Crystal	Space group	Functional	Result	expt.
Cs2CuInCl6	Imm2	r²SCAN+rVV10	density 4.02 g/cm³; energy above competing phases 15 meV/atom; cohesive energy 3.34 eV/atom	-
Eu2PO3N	C2/m	r²SCAN+rVV10	density 7.10 g/cm³; energy above competing phases 34 meV/atom; cohesive energy 5.72 eV/atom	-
Lu2TaC2	P-3m1	r²SCAN+rVV10	density 11.84 g/cm³; cohesive energy 7.27 eV/atom; states at Fermi level 0.299 per eV per atom	-
HgVF6	P-1	r²SCAN+rVV10	density 5.70 g/cm³; energy above competing phases -4 meV/atom; cohesive energy 3.96 eV/atom	-
Mg2Ni3O5	C2/m	DFT-r2SCAN	density 5.55 g/cm³; cohesive energy 5.05 eV/atom	-
Cs12Au2S5	Imm2	DFT-PBE	density 3.62 g/cm³; cohesive energy 2.43 eV/atom	-
K2NaGaH6	Fm-3m	DFT-r2SCAN	density 2.24 g/cm³; energy above competing phases 50 meV/atom; cohesive energy 2.18 eV/atom	-
Sr2FeSbO6	C2/m	DFT-r2SCAN	density 5.98 g/cm³; energy above competing phases -29 meV/atom; cohesive energy 5.17 eV/atom	-
Na5NiO3Se	Pmc21	DFT-r2SCAN	density 3.00 g/cm³; energy above competing phases 72 meV/atom; cohesive energy 3.41 eV/atom	-
Fe2Cr3O8	C2/m	r²SCAN+U	density 4.56 g/cm³; energy above competing phases 35 meV/atom	-
NaFe3O6	R3	DFT-r2SCAN	density 4.75 g/cm³; energy above competing phases 59 meV/atom; cohesive energy 4.75 eV/atom	-
YNiTl	Pnma	DFT-r2SCAN	density 9.48 g/cm³; energy above competing phases 51 meV/atom; cohesive energy 3.97 eV/atom; states at Fermi level 0.58 per eV per atom	-
ferroelectric LiNbO3	R3c	DFT-PBE	density 4.50 g/cm³; energy above competing phases -19 meV/atom; cohesive energy 6.17 eV/atom	density = 4.63 g/cm³ (single crystal)
LiLa	Pm-3m	DFT-r2SCAN	density 4.01 g/cm³; cohesive energy 2.62 eV/atom; states at Fermi level 1.31 per eV per atom	-
V5O6	C2/m	DFT-r2SCAN	density 5.30 g/cm³; energy above competing phases -23 meV/atom; cohesive energy 6.13 eV/atom	-
Tl2BaO4	Fd-3m	DFT-r2SCAN	density 8.22 g/cm³; energy above competing phases 55 meV/atom; cohesive energy 3.90 eV/atom	-
ScBeC	P63/mmc	DFT-PBE	density 3.59 g/cm³; energy above competing phases -86 meV/atom; cohesive energy 5.69 eV/atom; states at Fermi level 0.38 per eV per atom	-
KMgNiF7	Imma	DFT-r2SCAN	density 3.13 g/cm³; energy above competing phases 40 meV/atom; cohesive energy 4.00 eV/atom	-
YbMg2Sb2	P-3m1	r²SCAN+rVV10	density 5.62 g/cm³; energy above competing phases -91 meV/atom; cohesive energy 3.14 eV/atom; states at Fermi level 0.17 per eV per atom	-
corundum-type Ti2O3	R-3c	DFT-r2SCAN	density 4.63 g/cm³; energy above competing phases -22 meV/atom; cohesive energy 6.74 eV/atom; states at Fermi level 0.21 per eV per atom	density = 4.6 g/cm³ (trigonal), cohesive energy = 6.7 eV per atom (heat of atomization of crystalline solid)
Mn2ScWO6	P1	r²SCAN+U	density 6.18 g/cm³; energy above competing phases 35 meV/atom	-
Rb2LiCl3	Cmcm	r²SCAN+rVV10	density 2.88 g/cm³; energy above competing phases 2 meV/atom; cohesive energy 3.43 eV/atom	-
pyrite-type PdAs2	-	DFT-r2SCAN	density 7.77 g/cm³; energy above competing phases -102 meV/atom; cohesive energy 3.63 eV/atom; states at Fermi level 0.15 per eV per atom	density = 7.9 g/cm³
TaCoB2	Pnma	DFT-r2SCAN	density 11.54 g/cm³; cohesive energy 6.90 eV/atom; states at Fermi level 0.31 per eV per atom	-
NaScPt2Cd4	P4/mmm	DFT-r2SCAN	density 10.18 g/cm³; cohesive energy 2.99 eV/atom; states at Fermi level 0.58 per eV per atom	-
EuMnBi2	I4/mmm	DFT-r2SCAN	density 8.93 g/cm³; energy above competing phases 5 meV/atom; cohesive energy 3.07 eV/atom; states at Fermi level 0.19 per eV per atom	-
Cs2Tc3FeAs4	P4/nmm	DFT-r2SCAN	density 6.34 g/cm³; energy above competing phases 82 meV/atom; cohesive energy 3.99 eV/atom; states at Fermi level 0.82 per eV per atom	-
Hf2FeBe	Fm-3m	DFT-r2SCAN	density 11.14 g/cm³; energy above competing phases 82 meV/atom; cohesive energy 5.39 eV/atom; states at Fermi level 0.45 per eV per atom	-
Li3Ni2SbO6	C2/m	r²SCAN+U	density 5.26 g/cm³; energy above competing phases -28 meV/atom	-
YMn2O4	P21/m	DFT-r2SCAN	density 5.24 g/cm³; energy above competing phases 46 meV/atom; cohesive energy 5.80 eV/atom; states at Fermi level 0.19 per eV per atom	-
LiPb3	Pm-3m	DFT-r2SCAN	density 9.35 g/cm³; energy above competing phases 14 meV/atom; cohesive energy 2.65 eV/atom; states at Fermi level 0.57 per eV per atom	-
RbLiSi2O5	P21/c	DFT-r2SCAN	density 3.09 g/cm³; energy above competing phases 13 meV/atom; cohesive energy 5.67 eV/atom	-